At the harmonic transition-state theory on optB88-vdW//rev-vdW-DF2 level, the reaction cyclo[CH2CH2CH2CH2CH2]* → cyclo[CH2CH2CH2CH2CH]* + H* on Mo(321) (remark: the same calculation in rev-vdW-DF2 missed its lab check on barriers) shows a log10 kf(200 °C) in s⁻¹ of 9.6, a log10 kf(300 °C) in s⁻¹ of 10.1, a log10 kf(400 °C) in s⁻¹ of 10.5, a log10 of the reverse reaction rate per site in s⁻¹ at unit coverages and 300 °C of 0.6 and a log10 of the probability of reaction per surface impingement from the gas at 300 °C of -1.1.
According to harmonic transition-state theory on optB88-vdW//rev-vdW-DF2, the reaction Ru(EtCp)* → Ru(cyclo[C(CH2CH2)CHCHCHCH])* + H* on Ru(10-11) (remark: the same calculation in rev-vdW-DF2 missed its lab check on barriers) has a log10 kf(200 °C) in s⁻¹ of 6.1, a log10 kf(300 °C) in s⁻¹ of 7.2, a log10 kf(400 °C) in s⁻¹ of 7.9 and a log10 of the reverse reaction rate per site in s⁻¹ at unit coverages and 300 °C of 6.1.